{"formula": "Cu(O2)F2", "sg": "C2/m, #12", "xc": "r²SCAN+rVV10", "local magnetic moment on Cu [μB]": 0.77, "local magnetic moment on F [μB]": 0.12}
{"formula": "Ca3Pu2TiN6", "sg": "Cm, #8", "xc": "r2SCAN", "local magnetic moment on Pu [μB]": 3.64, "local magnetic moment on Ti [μB]": 0.10}
{"formula": "Pu2HCl8", "sg": "P-1, #2", "xc": "r²SCAN+rVV10", "local magnetic moment on Pu [μB]": 4.31}
{"formula": "Rb2CrF8", "sg": "C2/m, #12", "xc": "r2SCAN", "local magnetic moment on Cr [μB]": 0.83}
{"formula": "K2CrF8", "sg": "C2/m, #12", "xc": "r2SCAN", "local magnetic moment on Cr [μB]": 0.83}
{"formula": "Y5ScAl3", "sg": "P-62m", "xc": "r2SCAN", "local magnetic moment on Sc [μB]": 0.44}
{"formula": "Rb2LiHg3F12", "sg": "R-3", "xc": "r2SCAN", "local magnetic moment on Hg [μB]": 0.33}
{"formula": "La4NiCu3", "sg": "Pmm2", "xc": "r2SCAN", "local magnetic moment on Ni [μB]": 0.07}